Formula, Space group, Functional, G-modulus [GPa], Young's modulus E [GPa]
BaDy2CoO5, Immm, r2SCAN+U, 72, 185
AgZn2InSe4, I-42m, DFT-r2SCAN, 20, 55
thortveitite-type Mg2As2O7, C2/m, DFT-r2SCAN, 56, 146
HfTa3Ga2, P-6m2, DFT-r2SCAN, 71, 188
La2Pd4Si3P, P4mm, DFT-r2SCAN, 58, 152
CuCrO2, R-3m, r2SCAN+U, 57, 155
Sr2Cu15Zn2, R-3m, DFT-r2SCAN, 39, 105
Heusler Rh2MnSn, Fm-3m, DFT-r2SCAN, 69, 185
Zn2SiO4-III, Pnma, r2SCAN+rVV10, 36, 95
LiPt7, Fm-3m, DFT-r2SCAN, 83, 224
ScIn2Se4, R-3m, r2SCAN+rVV10, 8, 22
Y3PtAl3Ge2, P-62m, DFT-r2SCAN, 57, 144
HfZr2N4, Pnma, DFT-r2SCAN, 131, 332
LiTi4N5, C2/m, DFT-r2SCAN, 189, 454
TaZnGa2, P4/mmm, DFT-r2SCAN, 56, 148
Ti5Nb5Ge6, Amm2, DFT-r2SCAN, 61, 162